[r2SCAN+rVV10 with HSE06 band edges] CaCO3 (10-11) on top of ZnO (11-20): valence offset (film less substrate) = -0.836 eV, conduction offset (film less substrate) = 3.77 eV
[r2SCAN+rVV10 with HSE06 band edges] I4/mmm SnF4(001) on P42/mnm MgF2(100): valence offset (film less substrate) = 0.687 eV, conduction offset (film less substrate) = -3.40 eV
[r2SCAN+rVV10 with HSE06 band edges] NaTlO2 (10-14) on top of trigonal SiO2 (01-11): valence offset (film less substrate) = 1.98 eV, conduction offset (film less substrate) = -4.05 eV
[r2SCAN+rVV10 with HSE06 band edges] P41212 SiO2(101) on I-42d CuBS2(103), fit 2: valence offset (film less substrate) = -3.91 eV, conduction offset (film less substrate) = 0.908 eV
[r2SCAN+rVV10 with HSE06 band edges] SnO2 (100) on top of Bi2MgO6 (100): valence offset (film less substrate) = 0.0498 eV, conduction offset (film less substrate) = 1.83 eV
[r2SCAN+rVV10 with HSE06 band edges] SnO (001) on top of AlNbO4 (20-1): valence offset (film less substrate) = 2.55 eV, conduction offset (film less substrate) = -2.32 eV
[r2SCAN+rVV10 with HSE06 band edges] InN (11-20) on top of AlNbO4 (001): valence offset (film less substrate) = 2.00 eV, conduction offset (film less substrate) = -2.43 eV
[r2SCAN+rVV10 with HSE06 band edges] CaHCl (001) on top of PrScO3 (100) (remark: 4f levels left out): valence offset (film less substrate) = 0.0743 eV, conduction offset (film less substrate) = -1.07 eV
[r2SCAN+rVV10 with HSE06 band edges] LaOCl (001) on top of rhombohedral GeTe (11-20): valence offset (film less substrate) = -3.30 eV, conduction offset (film less substrate) = 1.59 eV
[r2SCAN+rVV10 with HSE06 band edges] MgAl2O4 (100) on top of CuCrO2 (1-102): valence offset (film less substrate) = -1.51 eV, conduction offset (film less substrate) = 2.50 eV
[r2SCAN+rVV10 with HSE06 band edges] ZnTe (110) on top of GeS (001), lattice match 2: valence offset (film less substrate) = -0.143 eV, conduction offset (film less substrate) = 0.202 eV
[r2SCAN+rVV10 with HSE06 band edges] NaBr (100) on top of monoclinic Ga2O3 (100): valence offset (film less substrate) = 0.882 eV, conduction offset (film less substrate) = 2.05 eV
[r2SCAN+rVV10 with HSE06 band edges] Xe (100) on top of Ba2NF (10-14): valence offset (film less substrate) = -5.35 eV, conduction offset (film less substrate) = -0.217 eV
[r2SCAN+rVV10 with HSE06 band edges] Y3GaO6 (110) on top of CdCN2 (01-12): valence offset (film less substrate) = -1.31 eV, conduction offset (film less substrate) = 0.523 eV
[r2SCAN+rVV10 with HSE06 band edges] Fm-3m LiF(100) on R-3m Sr2NBr(0001): valence offset (film less substrate) = -3.35 eV, conduction offset (film less substrate) = 5.62 eV
[r2SCAN+rVV10 with HSE06 band edges] TiO2 (100) (P4_2/mnm) on top of MgWO4 (010): valence offset (film less substrate) = 0.240 eV, conduction offset (film less substrate) = -1.20 eV